DFT results

r2SCAN with HSE06 band edges gives a hydrogen vacancy (V<sub>H</sub>) in tetragonal potassium tetrahydroborate an unpaired-spin count for q = +1 of 0.00, an unpaired-spin count for q = 0 of 1 and an unpaired-spin count for q = -1 of 0.00. r2SCAN with HSE06 band edges gives a fluorine atom occupying a selenium lattice site (F<sub>Se</sub>) in Zn<sub>3</sub>Mg<sub>2</sub>SeS<sub>4</sub> [I-4m2] an unpaired-spin count for q = +1 of 0.00, an unpaired-spin count for q = 0 of 1 and an unpaired-spin count for q = -1 of 0.00. r2SCAN with HSE06 band edges gives a beryllium atom occupying a boron lattice site (Be<sub>B</sub>) in LiGeBO<sub>4</sub> [I-4] (remark: further charges may be stable) an unpaired-spin count for q = 0 of 1 and an unpaired-spin count for q = -1 of 0.00. r2SCAN with HSE06 band edges predicts that a sulfur vacancy (V<sub>S</sub>) in Dy<sub>2</sub>OS<sub>2</sub> [Pnma] (4c site (0.4, 0.25, 0.01)) (remark: further charges may be stable) has an unpaired-spin count for q = +2 of 0.00, an unpaired-spin count for q = +1 of 1 and an unpaired-spin count for q = 0 of 0.00. r2SCAN with HSE06 band edges predicts that C on N's site in SiN2 [Pa-3] (remark: further charges may be stable) has an unpaired-spin count for q = +1 of 2, an unpaired-spin count for q = 0 of 1 and an unpaired-spin count for q = -1 of 0.00. r2SCAN with HSE06 band edges gives a manganese atom occupying a calcium lattice site (Mn<sub>Ca</sub>) in zircon-type calcium chromate an unpaired-spin count for q = +2 of 3, an unpaired-spin count for q = +1 of 4 and an unpaired-spin count for q = 0 of 5. r2SCAN with HSE06 band edges gives F on O's site in Mg4Sb2O9 [P-3c1] (site 12g at 0.03 0.35 0.91) an unpaired-spin count for q = +1 of 0.00, an unpaired-spin count for q = 0 of 1 and an unpaired-spin count for q = -1 of 0.00. r2SCAN+rVV10 with HSE06 band edges gives a sulfur atom occupying a nitrogen lattice site (S<sub>N</sub>) in C<sub>28</sub>H<sub>16</sub>Cu<sub>2</sub>FeN<sub>12</sub> [P-1] (site multiplicity 2, Wyckoff letter i, coordinates 0.2, 0.79, 0.02) an unpaired-spin count for q = +1 of 0.00, an unpaired-spin count for q = 0 of 1 and an unpaired-spin count for q = -1 of 0.00. r2SCAN with HSE06 band edges gives a strontium vacancy (V<sub>Sr</sub>) in monoclinic strontium metaniobate an unpaired-spin count for q = +4 of 0.00, an unpaired-spin count for q = +3 of 1, an unpaired-spin count for q = +2 of 2, an unpaired-spin count for q = +1 of 1, an unpaired-spin count for q = 0 of 0.00 and an unpaired-spin count for q = -2 of 0.00. r2SCAN+rVV10 with HSE06 band edges gives a nitrogen atom occupying a selenium lattice site (N<sub>Se</sub>) in SiSeS [P2<sub>1</sub>/c] (remark: further charges may be stable) an unpaired-spin count for q = 0 of 1 and an unpaired-spin count for q = -1 of 0.00. r2SCAN with HSE06 band edges gives a bromine atom occupying a sulfur lattice site (Br<sub>S</sub>) in Sr<sub>2</sub>P<sub>2</sub>S<sub>6</sub> [P2<sub>1</sub>/c] (atomic position 4e: 0.36, 0.5, 0.26) an unpaired-spin count for q = +1 of 0.00, an unpaired-spin count for q = 0 of 1 and an unpaired-spin count for q = -1 of 0.00. r2SCAN with HSE06 band edges predicts that an interstitial lithium atom (Li<sub>i</sub>) in Bi<sub>2</sub>P<sub>4</sub>O<sub>13</sub> [C2/c] has an unpaired-spin count for q = +1 of 0.00, an unpaired-spin count for q = 0 of 1 and an unpaired-spin count for q = -1 of 0.00.